First-principles data

1. Sc$_{3}$Co$_{2}$Zn (P4/mmm, No. 123): PET-OMat-S (machine-learned potential) min. optical phonon freq. at Γ (imag. as negative) 95.05 cm⁻¹
2. Cd$_{3}$Al$_{2}$S$_{5}$Se (R3, No. 146), at the lattice parameters of Zn$_{3}$Al$_{2}$S$_{5}$Se: HSE06 hybrid DFT calculated smallest valence-to-conduction band gap at the same k-point 3.140 eV
3. In$_{4}$Al$_{3}$As$_{4}$P$_{3}$ (R3m, No. 160): DFT-LDA calculated energy band gap 0.3 eV
4. CaZn2O3 (Immm), on the lattice of SrZn2O3: HSE06 hybrid DFT calculated smallest valence-to-conduction band gap at the same k-point 3.401 eV, directionally averaged hole effective mass (harmonic mean) 1.096 m_0, Hill shear modulus 38.14 GPa, E$_{Hill}$ 101.8 GPa, ν$_{H}$ 0.335, isotropic aggregate V$_{P}$ 5.598 km/s